- Sr3SeO6 in R-3, face: (0 0 1): a learned potential, on slabs that it relaxed and DFT didn't area-weighted surface energy of the Wulff shape (MLIP-relaxed slabs, no DFT relaxation) 0.99 J m-2, area fraction of the dominant facet family in the Wulff shape (MLIP-relaxed slabs, no DFT relaxation) 37 %, equilibrium crystal shape (ECS) flatness (slabs relaxed by ML potential, not DFT) 1.01, Wulff shape elongation (MLIP-relaxed slabs, no DFT relaxation) 1, sphericity of the equilibrium crystal shape from slabs relaxed with a machine-learning potential rather than DFT 0.94, proportion of the equilibrium habit covered by {001} faces, based on MLP-relaxed slabs without DFT re-relaxation 0.00 %